Calculated properties

O4RuTa(100) surface (space group Cmmm, orthorhombic), 9.6 Å film by LDA -> calculated VBM–CBM gap 0.00 eV